Formula & Space group & Case & Functional & Remark & Result \\
\hline
ZrGeO4(0 0 1) & I41/a & - & the study of adsorption in HSE06 (starting from r²SCAN's structures) & - & OH adsorption energy (HSE06) 2.11 eV \\
HfTi3N2 & Amm2 & (010) surface & the study of adsorption in HSE06 (starting from r²SCAN's structures) & - & OH adsorption energy (HSE06) -2.89 eV; Cl adsorption energy (HSE06) -3.36 eV; HSE06-calculated ΔE_Cl* − ΔE_OH* -0.475 eV \\
Ruddlesden–Popper NaNdTiO4(0 0 1) & P4/nmm & - & the study of adsorption in HSE06 (starting from r²SCAN's structures) & - & OH adsorption energy (HSE06) 2.40 eV \\
Ti3TcZn2(0 0 1) & P4/mmm & - & the study of adsorption in HSE06 (starting from r²SCAN's structures) & - & OH adsorption energy (HSE06) -1.64 eV; Cl adsorption energy (HSE06) -2.18 eV; HSE06-calculated ΔE_Cl* − ΔE_OH* -0.539 eV \\
high-temperature BaGeO3(0 0 1) & - & - & the study of adsorption in HSE06 (starting from r²SCAN's structures) & - & OH adsorption energy (HSE06) 2.20 eV \\
layered Li2Ti3O7(0 0 1) & - & - & the study of adsorption in HSE06 (starting from r²SCAN's structures) & - & OH adsorption energy (HSE06) 2.14 eV \\
LaPt2Zn9(2 1 0) & I41/amd & - & the study of adsorption in HSE06 (starting from r²SCAN's structures) & - & OH adsorption energy (HSE06) -0.99 eV; Cl adsorption energy (HSE06) -1.72 eV; HSE06-calculated ΔE_Cl* − ΔE_OH* -0.728 eV \\
Cs2GeTe3O12(01-12) & R-3m & slab: large & the study of adsorption in HSE06 (starting from r²SCAN's structures) & - & OH adsorption energy (HSE06) 0.691 eV \\
ZnNi9O10(0 0 1) & P-1 & - & the study of adsorption in HSE06 (starting from r²SCAN's structures) & - & OH adsorption energy (HSE06) -0.419 eV \\
ScGaO3(1 0 0) & C2/m & slab: large & the study of adsorption in HSE06 (starting from r²SCAN's structures) & - & OH adsorption energy (HSE06) 2.29 eV \\
ordered Mg0.5Zn0.5O(11-20) & P3m1 & - & the study of adsorption in HSE06 (starting from r²SCAN's structures) & - & OH adsorption energy (HSE06) 1.83 eV \\
ilmenite FeTiO3(0001) & - & - & the study of adsorption in HSE06 (starting from r²SCAN's structures) & - & OH adsorption energy (HSE06) -0.10 eV \\
Tl2GeO3(1 0 0) & Cmc21 & - & the study of adsorption in HSE06 (starting from r²SCAN's structures) & - & OH adsorption energy (HSE06) 2.04 eV \\
ZnNiGe2O6 & C2/c & (010) surface & the study of adsorption in HSE06 (starting from r²SCAN's structures) & - & OH adsorption energy (HSE06) 1.66 eV \\
Ta5GaB2(2 1 1) & I4/mcm & - & the study of adsorption in HSE06 (starting from r²SCAN's structures) & - & OH adsorption energy (HSE06) -2.618 eV \\
Ni3Sb2Te2(2 0 -1) & Cm & - & the study of adsorption in HSE06 (starting from r²SCAN's structures) & on one of two sides that nearly tie & OH adsorption energy (HSE06) 0.51 eV; Cl adsorption energy (HSE06) -0.49 eV; HSE06-calculated ΔE_Cl* − ΔE_OH* -1.006 eV \\
orthorhombic KNbO3(1 0 0) & - & - & the study of adsorption in HSE06 (starting from r²SCAN's structures) & - & OH adsorption energy (HSE06) 1.50 eV \\
Pd3Se2(10-11) & R32 & - & the study of adsorption in HSE06 (starting from r²SCAN's structures) & - & OH adsorption energy (HSE06) 1.24 eV; O adsorption energy (HSE06) 2.47 eV; HSE06-calculated ΔE_O* − ΔE_OH* 1.23 eV \\
normal spinel MgAl2O4(1 0 0) & - & - & the study of adsorption in HSE06 (starting from r²SCAN's structures) & - & OH adsorption energy (HSE06) 2.03 eV \\
Sr6YCr(BO3)6(11-20) & R-3 & - & the study of adsorption in HSE06 (starting from r²SCAN's structures) & - & OH adsorption energy (HSE06) 0.86 eV \\
LiNiSbO4(1 0 1) & Imma & - & the study of adsorption in HSE06 (starting from r²SCAN's structures) & - & OH adsorption energy (HSE06) 0.21 eV \\
SrNdCrO4(1 1 0) & I4mm & - & the study of adsorption in HSE06 (starting from r²SCAN's structures) & - & OH adsorption energy (HSE06) -0.56 eV \\
Na2TiGeO5 & P4/nmm & (001) surface & the study of adsorption in HSE06 (starting from r²SCAN's structures) & at this coverage & OH adsorption energy (HSE06) 2.671 eV \\
Sc2Ti2O7(1 1 1) & C2/m & - & the study of adsorption in HSE06 (starting from r²SCAN's structures) & - & OH adsorption energy (HSE06) 1.66 eV \\
Mg2ZnO3 & P-3m1 & (10-12) surface & the study of adsorption in HSE06 (starting from r²SCAN's structures) & - & OH adsorption energy (HSE06) 2.13 eV \\
ZnTiNb2O8 & P2 & (101) surface & the study of adsorption in HSE06 (starting from r²SCAN's structures) & - & OH adsorption energy (HSE06) 0.65 eV \\
InNbO3(0001) & R-3 & - & the study of adsorption in HSE06 (starting from r²SCAN's structures) & - & OH adsorption energy (HSE06) 1.35 eV \\
Ti2Si2O7(1 1 0) & C2/m & - & the study of adsorption in HSE06 (starting from r²SCAN's structures) & - & OH adsorption energy (HSE06) -0.49 eV \\
TbBiV2O8 & I-4m2 & (100) surface & the study of adsorption in HSE06 (starting from r²SCAN's structures) & - & OH adsorption energy (HSE06) 2.34 eV \\
CaGd2BeO5 & Pna21 & (010) surface, slab: large & the study of adsorption in HSE06 (starting from r²SCAN's structures) & - & OH adsorption energy (HSE06) 0.03 eV \\
orthorhombic Sc2Mo3O12(0 1 0) & - & - & the study of adsorption in HSE06 (starting from r²SCAN's structures) & - & OH adsorption energy (HSE06) 2.72 eV \\
ZnWO4(0 1 0) & P2/c & - & the study of adsorption in HSE06 (starting from r²SCAN's structures) & - & OH adsorption energy (HSE06) 2.48 eV \\